Calculated properties

c-boron nitride, nearest-neighbor $\mathrm{V_{N}}$–$\mathrm{Si_{B}}$ pair, charge -1, spin 1/2, about C1 symmetry, nucleus: B with 3 N at 1.54 to 1.62 Å and 1 Si at 2.00 Å, 2.72 Å from the atom with the most spin; HSE06 hybrid DFT (remark: in a test radical the isotropic part was over 25% off the all-electron value); principal ¹¹B hyperfine value (smallest in size) 25.7 MHz; principal ¹¹B hyperfine value (middle in size) 26.2 MHz; principal ¹¹B hyperfine value (largest in size) 40.8 MHz; core-polarization part of the isotropic ¹¹B hyperfine coupling -3.91 MHz